W2TaSnS8 [P-6m2, hexagonal] by rev-vdW-DF2 -> density of states N(E) averaged over approximately E_F ± 0.4 eV 0.242 states/eV per atom
NaMo2O4 [I41/amd, tetragonal] by WC (remark: doubtful: the average over energy may be far from the value at the Fermi level itself, and can even change the other way) -> density of states N(E) averaged over approximately E_F ± 0.4 eV 0.497 states/eV per atom
CoAl [R-3m], spins alternating (11-20) planes by DFT-PBE -> density of states N(E) averaged over approximately E_F ± 0.4 eV 1.087 states/eV per atom, largest on-site spin moment 0.000 μ_B, relative energy (reference: run with ferromagnetic initial moments) 22.19 meV per Co atom
Ta3AlC2 MAX phase by revPBE -> density of states N(E) averaged over approximately E_F ± 0.4 eV 0.202 states/eV per atom
MoCo [R-3m, rhombohedral], under biaxial strain of +1.5% in the (0001) plane by DFT-r2SCAN -> density of states N(E) averaged over approximately E_F ± 0.4 eV 0.874 states/eV per atom, largest on-site spin moment 1.732 μ_B
MoB4 [Pnnm, orthorhombic], lattice parameters set to CrB4 values by r2SCAN+rVV10 -> density of states N(E) averaged over approximately E_F ± 0.4 eV 0.067 states/eV per atom
Ta3CN2 [Amm2, orthorhombic], [010] axis strained uniaxially by +1.5% by DFT-PBEsol -> density of states N(E) averaged over approximately E_F ± 0.4 eV 0.230 states/eV per atom, strain energy 3.050 meV/atom, uniaxial tensile stress (negative in compression) 6.048 GPa
WMoO4 [Pnc2, orthorhombic] by DFT (LDA) -> density of states N(E) averaged over approximately E_F ± 0.4 eV 0.345 states/eV per atom
RuCoSi4 [R-3m, rhombohedral] by DFT-r2SCAN -> density of states N(E) averaged over approximately E_F ± 0.4 eV 0.370 states/eV per atom
RuCo3Si8 [Cmmm, orthorhombic], under biaxial strain of -2.25% in the (001) plane by DFT-PBEsol -> density of states N(E) averaged over approximately E_F ± 0.4 eV 0.381 states/eV per atom, mean biaxial stress (tension positive) -6.734 GPa
Mo6InS8 [R-3], -2.25% biaxial strain in the (0001) plane by RPBE (remark: doubtful) -> density of states N(E) averaged over approximately E_F ± 0.4 eV 0.527 states/eV per atom
Si6Ge3CSn2 [Cm, monoclinic], under biaxial strain of -0.75% in the (001) plane by DFT-PBE -> density of states N(E) averaged over approximately E_F ± 0.4 eV 0.133 states/eV per atom, strain energy 1.161 meV/atom, mean biaxial stress (tension positive) -1.047 GPa
Pd8In3Bi [P-6m2] by vdW-DF-C09 -> density of states N(E) averaged over approximately E_F ± 0.4 eV 0.432 states/eV per atom
MnCoS [F-43m] by BLYP -> density of states N(E) averaged over approximately E_F ± 0.4 eV 0.653 states/eV per atom, spin polarization near E_F 95.32 %, largest on-site spin moment 3.414 μ_B
Ti2NbVSi8 [C222, orthorhombic], under +4.5% shear between [010] and [100] by DFT-PBEsol -> density of states N(E) averaged over approximately E_F ± 0.4 eV 0.319 states/eV per atom, strain energy 8.146 meV/atom, shear stress 4.259 GPa
MoTi2VO8 [Cmm2] by DFT-PBE -> density of states N(E) averaged over approximately E_F ± 0.4 eV 0.380 states/eV per atom, spin polarization near E_F 69.84 %, largest on-site spin moment 1.399 μ_B